Computed values

Ga8N3Sb5 (P3m1, #156) by PET-OMAD-S (machine-learned potential) -> heat of formation 0.15 eV/atom
L10 NiFe (P4/mmm) by PET-OMat-S (machine-learned potential) (remark: not the ground state) -> heat of formation -0.06 eV/atom
MnLuOTe2 (C2/m, #12) by DFT (PBEsol) -> heat of formation -1.40 eV/atom
ordered Hg0.8Mg0.2Se0.8Te0.2 (Imm2, #44) by r2SCAN meta-GGA -> heat of formation -0.43 eV/atom
Au5Cr (C2/m, #12) by PET-OMat-S (machine-learned potential) -> heat of formation 0.02 eV/atom
CrFe3 (P63/mmc) by DFT (PBEsol) -> heat of formation -0.01 eV/atom
Au7Si (Fm-3m, #225) by r2SCAN meta-GGA -> heat of formation 0.12 eV/atom
Zn4Nb (R-3m, #166) by RPA@r2SCAN -> heat of formation 0.07 eV/atom
PtS2O8 (C2/m, #12) by rev-vdW-DF2 -> heat of formation -1.06 eV/atom
Ga2Pb2O5 (Immm, #71) by HSE06 hybrid DFT (remark: doubtful: it includes the strain energy of another functional's geometry) -> heat of formation -1.27 eV/atom
Rh6Hf2C (Fm-3m, #225) by DFT-LDA (remark: doubtful: it includes the strain energy of another functional's geometry) -> heat of formation -0.74 eV/atom
V2N (P42/mnm, #136) by RPA@r2SCAN -> heat of formation -0.88 eV/atom; vs experiment: V2N (P-31m): formation enthalpy = -0.9138 eV/atom (298 K)